Calculated properties

| Compound | System | Functional | Remark | Result |
|---|---|---|---|---|
| amorphous oxide of In and Ga in the atomic ratio 1:5 | O atom (bonded to 1 In and 2 Ga; 2.95 Å from the defect) at an O vacancy holding one H (charge -1; as H on metal; the missing O was bonded to 3 Ga; nearest metals Ga at 1.8 Å, Ga at 1.8 Å, Ga at 2.0 Å, Ga at 3.3 Å and Ga at 3.6 Å) | LAK on r2SCAN geometries | such values missed their lab check; a learned potential made the glass; metals trap two of the electrons, and in HSE06 such forms are almost never as stable as charge +1 | quadrupole coupling C_Q of ¹⁷O 5.61 MHz |
| amorphous oxide of Ga and Zn in the atomic ratio 2:1 | O atom (bonded to 3 Ga; 3.00 Å from the defect) at interstitial H (charge +1; as a hydroxyl; nearest metals Ga at 2.4 Å, Zn at 2.5 Å, Zn at 2.6 Å, Ga at 2.7 Å and Ga at 3.0 Å) | r2SCAN | such values missed their lab check; a learned potential made the glass; includes a lasting rearrangement of the glass | quadrupole coupling C_Q of ¹⁷O 3.92 MHz; field-gradient asymmetry η 0.21 |
| amorphous mixed oxide of indium, gallium and zinc in the atomic proportions 3:2:1 | O atom (bonded to 2 In and 2 Ga at 2.10 to 2.32 Å), defect-free, quenched sample 5 | LAK on r2SCAN geometries | such values missed their lab check; a learned potential made the glass | quadrupole coupling C_Q of ¹⁷O 2.17 MHz |
| amorphous mixed oxide of indium, gallium and zinc in the atomic proportions 1:4:1 | O atom (bonded to 1 In, 1 Ga and 2 Zn; 3.92 Å from the defect) at interstitial H (charge +1; as a hydroxyl; nearest metals Ga at 2.3 Å, In at 2.5 Å, In at 2.5 Å, Ga at 2.6 Å and Ga at 2.8 Å) | HSE06 on r2SCAN geometries | such values missed their lab check; a learned potential made the glass | quadrupole coupling C_Q of ¹⁷O 4.25 MHz |
| amorphous form of In₂O₃ | O atom (bonded to 4 In; 1.82 Å from the defect) at an O vacancy holding two H (charge +2; as one H on metal and a hydroxyl; the missing O was bonded to 3 In; nearest metals In at 2.2 Å, In at 2.3 Å, In at 2.4 Å, In at 3.2 Å and In at 3.2 Å) | r2SCAN | such values missed their lab check; a learned potential made the glass | quadrupole coupling C_Q of ¹⁷O -3.03 MHz; field-gradient asymmetry η 0.41 |
| amorphous oxide of In and Zn in the atomic ratio 1:3 | O atom (neighbours Zn at 1.87 Å (which has 4 O), Zn at 1.88 Å (4 O), Zn at 1.93 Å (4 O); 2.94 Å from the defect) at an O vacancy (charge 0; the missing O was bonded to 2 In and 1 Zn; nearest metals In at 2.0 Å, In at 2.1 Å, Zn at 2.6 Å, Zn at 2.8 Å and Zn at 3.4 Å) | HSE06 on r2SCAN geometries | such values missed their lab check; a learned potential made the glass; it may ionize in a larger cell | quadrupole coupling C_Q of ¹⁷O 3.71 MHz; field-gradient asymmetry η 0.74 |
| amorphous oxide of In and Ga in the atomic ratio 1:1 | O atom (bonded to 3 In; 3.28 Å from the defect) at an O vacancy (charge 0; the missing O was bonded to 3 In and 1 Ga; nearest metals Ga at 1.6 Å, In at 2.1 Å, In at 2.3 Å, In at 2.6 Å and In at 3.2 Å) | r2SCAN | such values missed their lab check; a learned potential made the glass; the sign means little, as η is near 1 | quadrupole coupling C_Q of ¹⁷O -4.47 MHz; field-gradient asymmetry η 0.97 |
| amorphous Ga-Zn oxide (Ga:Zn = 1:2) | O atom (bonded to 1 Ga and 2 Zn; 3.16 Å from the defect) at interstitial H (charge +1; as a hydroxyl; nearest metals Zn at 2.2 Å, Ga at 2.5 Å, Zn at 2.5 Å, Zn at 2.9 Å and Ga at 3.0 Å) | LAK on r2SCAN geometries | such values missed their lab check; a learned potential made the glass | quadrupole coupling C_Q of ¹⁷O 4.03 MHz |
| amorphous InGaZnO4 (cooled at 3 K/ps) | O atom (bonded to 3 In; 2.90 Å from the defect) at an O vacancy with one H 2.3 Å away (charge -1; as H on metal; the missing O was bonded to 2 In and 1 Ga; the metals nearest to the vacant site are Ga at 1.4 Å, In at 1.8 Å, In at 2.2 Å, Ga at 3.3 Å and Zn at 3.5 Å) | LAK on r2SCAN geometries | such values missed their lab check; a learned potential made the glass; metals trap two of the electrons, and in HSE06 such forms are almost never as stable as charge +1 | quadrupole coupling C_Q of ¹⁷O 4.45 MHz |
| amorphous In-Zn oxide (In:Zn = 1:2) | O atom (bonded to 1 In and 4 Zn; to 1 In and 3 Zn without the defect; 3.97 Å from the defect) at an O vacancy (charge +2; the missing O was bonded to 2 In and 2 Zn; nearest metals Zn at 2.2 Å, Zn at 2.7 Å, In at 2.8 Å, In at 3.0 Å and Zn at 3.1 Å) | LAK on r2SCAN geometries | such values missed their lab check; a learned potential made the glass | quadrupole coupling C_Q of ¹⁷O -1.25 MHz |
| amorphous oxide of In and Zn in the atomic ratio 2:1 | O atom (of a hydroxyl; neighbours Zn at 1.96 Å (which has 4 O), Zn at 1.97 Å (4 O), In at 2.46 Å (5 O); H at 0.973 Å; 0.97 Å from the defect) at interstitial H (charge -1; as a hydroxyl; nearest metals Zn at 2.3 Å, Zn at 2.4 Å, Zn at 2.7 Å, In at 2.7 Å and In at 3.0 Å) | LAK on r2SCAN geometries | such values missed their lab check; a learned potential made the glass; it may ionize in a larger cell; metals trap two of the electrons, and in HSE06 such forms are almost never as stable as charge +1 | quadrupole coupling C_Q of ¹⁷O -6.41 MHz; field-gradient asymmetry η 0.24 |
| amorphous oxide of Ga and Zn in the atomic ratio 1:1 | O atom (bonded to 1 Ga and 3 Zn; 3.30 Å from the defect) at an O vacancy (charge +2; the missing O was bonded to 2 Ga and 1 Zn; nearest metals Ga at 1.9 Å, Zn at 2.0 Å, Ga at 2.7 Å, Ga at 3.3 Å and Zn at 3.4 Å) | HSE06 on r2SCAN geometries | such values missed their lab check; a learned potential made the glass | quadrupole coupling C_Q of ¹⁷O 1.61 MHz |
| amorphous oxide of In and Ga in the atomic ratio 2:1 | O atom (bonded to 3 In and 1 Ga; 3.21 Å from the defect) at interstitial H (charge -1; as H on metal; nearest metals In at 1.8 Å, In at 1.8 Å, Ga at 3.0 Å, Ga at 3.1 Å and In at 3.3 Å) | LAK on r2SCAN geometries | such values missed their lab check; a learned potential made the glass; usually not the lowest form at this charge; the sign means little, as η is near 1 | quadrupole coupling C_Q of ¹⁷O 2.49 MHz |
| amorphous In-Ga oxide (In:Ga = 1:2) | O atom (bonded to 3 In and 1 Ga at 1.93 to 2.33 Å), defect-free, quenched sample 7 | r2SCAN with semicore states | such values missed their lab check; a learned potential made the glass | quadrupole coupling C_Q of ¹⁷O 2.17 MHz |
| amorphous oxide of Ga and Zn in the atomic ratio 5:1 | O atom (bonded to 3 Ga; 3.02 Å from the defect) at an O vacancy (charge +2; the missing O was bonded to 4 Ga; nearest metals Ga at 2.0 Å, Ga at 2.1 Å, Ga at 2.3 Å, Ga at 2.4 Å and Ga at 3.6 Å) | LAK on r2SCAN geometries | such values missed their lab check; a learned potential made the glass | quadrupole coupling C_Q of ¹⁷O 5.38 MHz |
| amorphous mixed oxide of indium, gallium and zinc in the atomic proportions 2:1:3 | O atom (bonded to 3 In and 1 Ga; 3.38 Å from the defect) at an O vacancy holding one H (charge +1; as H on metal; the missing O was bonded to 1 Ga and 3 Zn; nearest metals Zn at 1.8 Å, Zn at 2.0 Å, Zn at 2.3 Å, Ga at 2.9 Å and Zn at 3.4 Å) | HSE06 on r2SCAN geometries | such values missed their lab check; a learned potential made the glass | quadrupole coupling C_Q of ¹⁷O -2.52 MHz |
| amorphous In-Ga-Zn oxide (In:Ga:Zn = 2:1:2) | O atom (bonded to 1 In and 3 Zn; 3.85 Å from the defect) at interstitial H (charge -1; as a hydroxyl; nearest metals Zn at 2.5 Å, In at 2.8 Å, In at 3.0 Å, In at 3.1 Å and Zn at 3.2 Å) | r2SCAN | such values missed their lab check; a learned potential made the glass; metals trap two of the electrons, and in HSE06 such forms are almost never as stable as charge +1 | quadrupole coupling C_Q of ¹⁷O 3.23 MHz; field-gradient asymmetry η 0.68 |
| amorphous mixed oxide of indium, gallium and zinc in the atomic proportions 1:2:1 | O atom (bonded to 2 In and 1 Ga at 1.83 to 2.18 Å), defect-free, quenched sample 5 | r2SCAN with semicore states | such values missed their lab check; a learned potential made the glass | quadrupole coupling C_Q of ¹⁷O 4.61 MHz |
| amorphous mixed oxide of indium, gallium and zinc in the atomic proportions 4:1:1 | O atom (bonded to 1 In and 2 Ga; to 2 In and 2 Ga without the defect; 1.73 Å from the defect) at interstitial H (charge +1; as a hydroxyl; nearest metals In at 2.4 Å, In at 2.6 Å, In at 2.7 Å, Ga at 2.8 Å and Ga at 2.8 Å) | r2SCAN | such values missed their lab check; a learned potential made the glass; includes a lasting rearrangement of the glass | quadrupole coupling C_Q of ¹⁷O 4.21 MHz; field-gradient asymmetry η 0.86 |
| amorphous Ga-Zn oxide (Ga:Zn = 1:5) | O atom (bonded to 1 Ga and 2 Zn; 3.88 Å from the defect) at interstitial H (charge +1; as a hydroxyl; nearest metals Zn at 2.3 Å, Zn at 2.3 Å, Zn at 2.5 Å, Zn at 2.6 Å and Zn at 2.6 Å) | LAK on r2SCAN geometries | such values missed their lab check; a learned potential made the glass | quadrupole coupling C_Q of ¹⁷O 3.40 MHz |
| amorphous oxide of In and Zn in the atomic ratio 5:1 | O atom (bonded to 3 In and 1 Zn; 2.79 Å from the defect) at an O vacancy holding two H (charge 0; as two H on metals; the missing O was bonded to 3 In; nearest metals In at 2.0 Å, In at 2.1 Å, In at 2.2 Å, In at 3.3 Å and Zn at 3.3 Å) | LAK on r2SCAN geometries | such values missed their lab check; a learned potential made the glass | quadrupole coupling C_Q of ¹⁷O 2.72 MHz |
| amorphous mixed oxide of indium, gallium and zinc in the atomic proportions 10:1:1 | O atom (bonded to 3 In and 1 Ga; 3.59 Å from the defect) at an O vacancy (charge +2; the missing O was bonded to 4 In; nearest metals In at 2.1 Å, In at 2.2 Å, In at 2.5 Å, In at 2.7 Å and In at 3.0 Å) | HSE06 on r2SCAN geometries | such values missed their lab check; a learned potential made the glass; includes a lasting rearrangement of the glass | quadrupole coupling C_Q of ¹⁷O 3.28 MHz |
| amorphous mixed oxide of indium, gallium and zinc in the atomic proportions 2:3:1 | O atom (bonded to 3 In and 1 Zn; 2.81 Å from the defect) at an O vacancy (charge +2; the missing O was bonded to 2 In, 1 Ga and 1 Zn; nearest metals In at 2.1 Å, Ga at 2.2 Å, In at 2.3 Å, Zn at 2.6 Å and In at 3.2 Å) | r2SCAN | such values missed their lab check; a learned potential made the glass | quadrupole coupling C_Q of ¹⁷O 3.87 MHz; field-gradient asymmetry η 0.70 |
| amorphous mixed oxide of indium, gallium and zinc in the atomic proportions 2:1:1 | O atom (bonded to 1 In and 2 Ga; 2.87 Å from the defect) at an O vacancy with one H 2.1 Å away (charge -1; as H on metal; the missing O was bonded to 2 Ga and 1 Zn; the metals nearest to the vacant site are Ga at 1.6 Å, Zn at 1.9 Å, Ga at 1.9 Å, Ga at 2.7 Å and Zn at 3.4 Å) | r2SCAN | such values missed their lab check; a learned potential made the glass; it may ionize in a larger cell; metals trap two of the electrons, and in HSE06 such forms are almost never as stable as charge +1 | quadrupole coupling C_Q of ¹⁷O 4.85 MHz; field-gradient asymmetry η 0.66 |
| amorphous oxide of In and Zn in the atomic ratio 1:5 | O atom (of a hydroxyl; neighbours Zn at 2.01 Å (which has 4 O), Zn at 2.10 Å (5 O), Zn at 2.11 Å (4 O); H at 0.974 Å; 0.97 Å from the defect) at interstitial H (charge -1; as a hydroxyl; nearest metals Zn at 2.4 Å, Zn at 2.4 Å, Zn at 2.6 Å, Zn at 2.8 Å and In at 2.9 Å) | LAK on r2SCAN geometries | such values missed their lab check; a learned potential made the glass; it may ionize in a larger cell; metals trap two of the electrons, and in HSE06 such forms are almost never as stable as charge +1 | quadrupole coupling C_Q of ¹⁷O -6.38 MHz; field-gradient asymmetry η 0.39 |
| amorphous mixed oxide of indium, gallium and zinc in the atomic proportions 3:1:1 | O atom (bonded to 2 In, 1 Ga and 1 Zn; 3.65 Å from the defect) at an O vacancy holding two H (charge +2; as one H on metal and a hydroxyl; the missing O was bonded to 3 In and 1 Zn; nearest metals In at 2.1 Å, In at 2.2 Å, Zn at 2.7 Å, In at 2.7 Å and Zn at 2.9 Å) | r2SCAN | such values missed their lab check; a learned potential made the glass | quadrupole coupling C_Q of ¹⁷O 4.17 MHz; field-gradient asymmetry η 0.43 |